Simulation summary

crystal & system & functional & remark & result \\
\hline
CH3OH oxidative addition at Rh(Me-amd)(CO)2 forming RhH(Me-amd)(CH3O)(CO)2 in the gas phase & Me-amd: N,N'-dimethylacetamidinate & PBE0-D3(BJ)//ωB97X-D3(BJ) & the same calculation in ωB97M-V missed its lab check on transition metals' reaction enthalpies; a species has a lower, rearranged form & enthalpy change of the reaction at 298 K 89.9 kJ/mol \\
gas-phase oxidative addition NbCp(CO)3 + CH4 → NbH(CH3)Cp(CO)3 & - & ωB97M-V//ωB97X-D3(BJ) & this method missed its lab check on transition metals' reaction enthalpies & enthalpy change of the reaction at 298 K -9.2 kJ/mol; ΔrG(100 °C, 1 bar) 43.7 kJ/mol; ΔrG(200 °C, 1 bar) 57.7 kJ/mol; ΔrG(300 °C, 1 bar) 71.4 kJ/mol; ΔrG(400 °C, 1 bar) 84.8 kJ/mol \\
the gas-phase protolysis Ni(CH2CHCH2)Cp + CH3CH(CH3)OH → Ni(CH3CH(CH3)O)Cp + CH3CHCH2 & - & PBE0-D3(BJ)//ωB97X-D3(BJ) & the same calculation in ωB97M-V missed its lab check on transition metals' reaction enthalpies & enthalpy change of the reaction at 298 K 9.6 kJ/mol \\
insertion reaction Sn(CH3)4 + SiCl2 → Sn(SiCl2CH3)(CH3)3 in the gas phase & - & r2SCAN-D4//ωB97X-D3(BJ) & - & enthalpy change of the reaction at 298 K -208.0 kJ/mol \\
gas-phase ligand-exchange reaction WBr5 + SiH2Cl2 → WBr4Cl + SiH2BrCl & - & PBE0-D3(BJ)//ωB97X-D3(BJ) & not checked against measurements; strong spin-orbit coupling is left out & enthalpy change of the reaction at 298 K 5.3 kJ/mol \\
abstraction reaction Ta(CH3O)5 + OH → Ta(CH3O)4(HCHO) + H2O in the gas phase & - & r2SCAN-D4//ωB97X-D3(BJ) & the same calculation in ωB97M-V missed its lab check on transition metals' reaction enthalpies & enthalpy change of the reaction at 298 K -108.6 kJ/mol \\
reaction Ta(CH3)3Cl2(g) + Si2H6(g) → Ta(SiH3)(CH3)2Cl2(g) + SiH3CH3(g) & - & PW6B95-D3(BJ)//ωB97X-D3(BJ) & not checked against measurements & enthalpy change of the reaction at 298 K -4.8 kJ/mol \\
gas-phase abstraction Al(N(CH3)2)3 + F → Al(CH3NCH2)(N(CH3)2)2 + HF & - & PBE0-D3(BJ)//ωB97X-D3(BJ) & - & enthalpy change of the reaction at 298 K -184.6 kJ/mol \\